Sn4Cu3U3 in I-43d by r2SCAN → crystal density 10.31 g/cm3, ΔE vs. competing phases -17 meV/atom, cohesive energy Ec 4.36 eV per atom, Fermi-level density of states 0.67 per eV per atom
Sn2Ni3Sb in Immm by r2SCAN → crystal density 8.70 g/cm3, ΔE vs. competing phases 69 meV/atom, cohesive energy Ec 4.01 eV per atom, Fermi-level density of states 0.56 per eV per atom
BeAl2C2 in I-42d by PBEsol → crystal density 2.90 g/cm3, ΔE vs. competing phases -2 meV/atom
V4Li3B10F2 in R-3m by PBEsol → crystal density 4.00 g/cm3, ΔE vs. competing phases 27 meV/atom, Fermi-level density of states 0.24 per eV per atom
Tl3Eu in P63/mmc by r2SCAN → crystal density 11.14 g/cm3, ΔE vs. competing phases 6 meV/atom, cohesive energy Ec 2.46 eV per atom, Fermi-level density of states 0.66 per eV per atom
CdMgCa2S4 in P2/m by r²SCAN+rVV10 → crystal density 3.46 g/cm3, cohesive energy Ec 4.30 eV per atom
KPd4Pt4Si8 in P4 by r2SCAN → crystal density 7.69 g/cm3, ΔE vs. competing phases 63 meV/atom, cohesive energy Ec 5.12 eV per atom, Fermi-level density of states 0.20 per eV per atom
In2SiO5 in P-1 by r2SCAN → crystal density 5.71 g/cm3, ΔE vs. competing phases 29 meV/atom, cohesive energy Ec 5.23 eV per atom